compound; space group; system; functional; result
cubic GaP; -; Sb_Ga center, defect charge of +2; r²SCAN; "average net Bader charge of 4 phosphorus atoms at a distance of 2.5 Å from the defect centre -0.69 e; average net Bader charge of 11 gallium atoms at a distance of 3.9 Å from the defect centre 0.80 e"
cubic InP; F-43m, #216; Be_In–Hᵢ center, defect charge of 0; r²SCAN; "mean net Bader charge of 3 phosphorus atoms located 2.5 Å from the center of the defect (algebraically lower of 2 site types there) -1.13 e; P QTAIM charge (single atom, 2.5 Å from the defect centre, higher-valued of 2 site types there) -0.09 e; average net Bader charge of 3 indium atoms at a distance of 4.0 Å from the defect centre 0.82 e; average net Bader charge of 4 indium atoms at a distance of 4.1 Å from the defect centre 0.83 e; average net Bader charge of 3 indium atoms at a distance of 4.5 Å from the defect centre 0.81 e"